{"formula": "the reaction CH2CHCHCH* + O* → CH2CHCHC* + OH* on Ru(10-11)", "xc": "rev-vdW-DF2", "remark": "not checked against measurements", "reaction energy (each species adsorbed separately) [eV]": -0.08}
{"formula": "amorphous SiO2 film surface with an areal OH density of 4.1/nm²", "case": "reaction [CH3O3S]* + Hf(NMe2)4 → NMe2* + [CH3O3S]Hf(NMe2)3 (Hf(NMe2)4 = tetrakis(dimethylamido)hafnium) at a full inhibitor layer of methanesulfonic acid (bound by MeSO3H + OH* → CH3SO3* + H2O; 3.4 per nm²), less one molecule per cell,, 1.45 nm² cell", "xc": "optB88-vdW//r2SCAN+rVV10", "remark": "not checked against measurements; one patch of a glass that a learned potential made; the slab has a lower form", "reaction energy (from the separated reactants to the adsorbed products) [eV]": -1.48}